Simulation summary

At the DFT (PBEsol) level, In4Al4S7I (P1) (intermediate pair) shows a minimum I–I separation of 4.253 Å.
At the DFT (r2SCAN) level, Rb4Sn2Te9I (Cm) (close dopant pair) shows a minimum I–I separation of 3.849 Å.
At the r2SCAN+D3(BJ) level, Bi6S11I (C2/m) (close dopant pair) shows a minimum I–I separation of 3.586 Å.